{"compound": "the gas-phase dissociative ionization e⁻ + InCl(NH3) → InCl + NH3⁺ + 2 e⁻", "method": "B2GP-PLYP-D3(BJ)//ωB97X-D3(BJ)", "remark": "not checked against measurements", "minimum energy thermochemically required for the reaction at 0 K [eV]": 10.49}